DFT results

[r2SCAN-D4//ωB97X-D3(BJ)] gas-phase dissociative ionization e⁻ + MoMe6 → MoMe5 + CH3⁺ + 2 e⁻ (remark: not checked against measurements): thermochemical threshold at 0 K = 10.96 eV
[CCSD(T)//ωB97X-D3(BJ)] O⁻ formation from gaseous SeO2Cl2 by electron-induced ion-pair dissociation, leaving SeOCl2⁺ (remark: not checked against measurements): thermochemical threshold at 0 K = 11.82 eV
[CCSD(T)//ωB97X-D3(BJ)] gas-phase ion-pair formation e⁻ + BMe2(NMe2) → BMe2⁺ + NMe2⁻ + e⁻ (remark: not checked against measurements): thermochemical threshold at 0 K = 10.89 eV
[PBE0-D3(BJ)//ωB97X-D3(BJ)] electron-attachment-induced fragmentation of vapor-phase InHBr into InH⁻ and neutral Br (remark: not checked against measurements): thermochemical threshold at 0 K = 1.93 eV
[B2GP-PLYP-D3(BJ)//ωB97X-D3(BJ)] the gas-phase ion-pair formation e⁻ + TiCl(OH) → Ti(OH)⁺ + Cl⁻ + e⁻ (remark: not checked against measurements): thermochemical threshold at 0 K = 8.18 eV
[r2SCAN-D4//ωB97X-D3(BJ)] gas-phase dissociative ionization e⁻ + ScMe2(OH) → ScMe2⁺ + OH + 2 e⁻ (remark: not checked against measurements): thermochemical threshold at 0 K = 11.34 eV
[PBE0-D3(BJ)//ωB97X-D3(BJ)] gas-phase dissociative ionization e⁻ + Si(NMe2)2(OMe) → Si(NMe2)(OMe)⁺ + NMe2 + 2 e⁻ (remark: not checked against measurements): thermochemical threshold at 0 K = 9.82 eV
[PBE0-D3(BJ)//ωB97X-D3(BJ)] the gas-phase dissociative ionization e⁻ + SiPhF2 → SiPhF + F⁺ + 2 e⁻ (remark: not checked against measurements): thermochemical threshold at 0 K = 22.49 eV
[B2GP-PLYP-D3(BJ)//ωB97X-D3(BJ)] process e⁻ + RuBr2(CO) → RuBr2⁻ + CO (DEA, gas phase) (remark: not checked against measurements): thermochemical threshold at 0 K = -1.29 eV
[B2GP-PLYP-D3(BJ)//ωB97X-D3(BJ)] gas-phase dissociative electron attachment e⁻ + RuCpCl(CO) → RuCl(CO) + Cp⁻ (remark: not checked against measurements; a ground state's spin is unsure): thermochemical threshold at 0 K = 2.61 eV
[r2SCAN-D4//ωB97X-D3(BJ)] reaction CO(g) + e⁻ → C⁺(g) + O⁻(g) + e⁻ (remark: not checked against measurements): thermochemical threshold at 0 K = 21.09 eV
[CCSD(T)//ωB97X-D3(BJ)] gas-phase ion-pair process e⁻ + RuO(OH) → RuO⁺ + OH⁻ + e⁻ (remark: not checked against measurements; some of this molecule's thresholds have a large triples correction; a ground state's spin is unsure; spin-contaminated): thermochemical threshold at 0 K = 10.71 eV
[r2SCAN-D4//ωB97X-D3(BJ)] e + YCl3(OH2) → H2O + YCl3+ + 2e (dissociative ionization, gas phase) (remark: not checked against measurements): thermochemical threshold at 0 K = 11.49 eV
[CCSD(T)//ωB97X-D3(BJ)] process SiBr3I(g) + e⁻ → SiBr2I(g) + Br⁺(g) + 2e⁻ (remark: not checked against measurements): thermochemical threshold at 0 K = 15.35 eV
[ωB97M-V//ωB97X-D3(BJ)] Cl-atom loss on electron ionization of gaseous BCl(NH3) (products: B(NH3)⁺ + Cl + 2 e⁻) (remark: not checked against measurements): thermochemical threshold at 0 K = 10.78 eV
[r2SCAN-D4//ωB97X-D3(BJ)] electron-attachment-induced fragmentation of vapor-phase PtOF2 into PtF2⁻ and neutral O (remark: not checked against measurements): thermochemical threshold at 0 K = -0.03 eV
[ωB97M-V//ωB97X-D3(BJ)] reaction Ta(GeH3)Cl4(g) + e⁻ → Ta(GeH3)Cl3(g) + Cl⁻(g) (remark: not checked against measurements): thermochemical threshold at 0 K = 0.20 eV
[B2GP-PLYP-D3(BJ)//ωB97X-D3(BJ)] gas-phase dissociative electron attachment e⁻ + MnMe(CO)3 → Mn(CO)3⁻ + CH3 (remark: not checked against measurements; the double hybrid and the other functionals disagree; a ground state's spin is unsure): thermochemical threshold at 0 K = 2.35 eV
[PBE0-D3(BJ)//ωB97X-D3(BJ)] gas-phase dissociative electron attachment e⁻ + Ru(C2Me2)(CO)3 → Ru(C2Me2)(CO)2⁻ + CO, C2Me2: 2-butyne (remark: not checked against measurements): thermochemical threshold at 0 K = 0.27 eV
[CCSD(T)//ωB97X-D3(BJ)] gas-phase ion-pair formation e⁻ + Si(tBu)F2 → SiF2⁻ + tBu⁺ + e⁻ (remark: not checked against measurements): thermochemical threshold at 0 K = 7.97 eV
[r2SCAN-D4//ωB97X-D3(BJ)] the gas-phase dissociative ionization e⁻ + Al(CH2SiMe3)Cl2 → Al(CH2SiMe3)Cl + Cl⁺ + 2 e⁻ (remark: not checked against measurements): thermochemical threshold at 0 K = 18.06 eV
[PBE0-D3(BJ)//ωB97X-D3(BJ)] gas-phase electron-impact dissociative ionization Co(NH2) + e⁻ → NH2⁺ + Co + 2e⁻ (remark: not checked against measurements): thermochemical threshold at 0 K = 13.80 eV
[r2SCAN-D4//ωB97X-D3(BJ)] Br-atom loss on electron ionization of gaseous FeBr(CO) (products: Fe(CO)⁺ + Br + 2 e⁻) (remark: not checked against measurements): thermochemical threshold at 0 K = 11.37 eV
[ωB97M-V//ωB97X-D3(BJ)] the gas-phase dissociative electron attachment e⁻ + SiMe3(CH2Ph) → SiMe3 + CH2Ph⁻ (remark: not checked against measurements): thermochemical threshold at 0 K = 2.67 eV